DFT results

Formula & System & Method & Remark & Result \\
\hline
a rearranged form of hydroxylated hexagonal La2O3(0001), with OH, after replacing 7.5 OH per nm² by F & 1.20 nm² cell & r2SCAN+rVV10 & - & q_F from Bader charge analysis, averaged over added F with 3 La in the first coordination shell -0.82 e; mean F-La bond length for added fluorine bonded to 3 La 2.502 Å \\
originally adsorbate-free amorphous Al₂O₃ following an uptake of 5.4 HCl per nm² & 1.11 nm² cell & r2SCAN+rVV10 & a rebuilt layer, which a real surface needn't reach; one patch of a glass that a learned potential made & q_Cl from Bader charge analysis, averaged over added Cl with 1 Al in the first coordination shell -0.81 e; mean Cl-Al bond length for added chlorine bonded to 1 Al 2.157 Å \\
initially bare bixbyite In2O3(111), after adsorbing 6.8 HBr per nm² & 1.78 nm² cell & r2SCAN+rVV10 & a rebuilt layer, which a real surface needn't reach & q_H from Bader charge analysis, averaged over added H with 1 O in the first coordination shell 0.61 e; mean H-O bond length for added hydrogen bonded to 1 O 0.981 Å \\
hydroxylated anatase TiO₂(001) with 4.7 × 10¹⁴ terminal OH cm⁻² and 1.6 × 10¹⁴ adsorbed HF cm⁻² & 1.28 nm² cell & r2SCAN+rVV10 & a rebuilt layer, which a real surface needn't reach & q_H from Bader charge analysis, averaged over added H with 1 O in the first coordination shell 0.62 e; mean H-O bond length for added hydrogen bonded to 1 O 0.967 Å \\
initially pristine α-MoO₃(010) with HF adsorbed at 3.1 nm⁻² & 1.29 nm² cell & r2SCAN+rVV10 & the slab may be too thin & q_H from Bader charge analysis, averaged over added H with 1 F in the first coordination shell 0.76 e; mean H-F bond length for added hydrogen bonded to 1 F 0.958 Å \\
F-capped α-cristobalite SiO₂ (101) facet (4.9 F per nm² before adsorption) loaded with 1.2 adsorbed HF per nm² & 1.63 nm² cell & r2SCAN+rVV10 & a rebuilt layer, which a real surface needn't reach & q_H from Bader charge analysis, averaged over added H with 1 O in the first coordination shell 0.59 e; mean H-O bond length for added hydrogen bonded to 1 O 0.960 Å \\
N-covered Cu(111) at a coverage of 6.1 N atoms/nm², starting from the clean surface & 0.66 nm² cell & r2SCAN+rVV10 & a rebuilt layer, which a real surface needn't reach & q_N from Bader charge analysis, averaged over added N with 5 Cu in the first coordination shell -1.21 e; mean N-Cu bond length for added nitrogen bonded to 5 Cu 1.958 Å \\
F adsorbed on clean NiAl(110), coverage 1.1 nm⁻² & 0.92 nm² cell & r2SCAN+rVV10 & - & q_F from Bader charge analysis, averaged over added F with 1 Al in the first coordination shell -0.89 e; mean F-Al bond length for added fluorine bonded to 1 Al 1.681 Å \\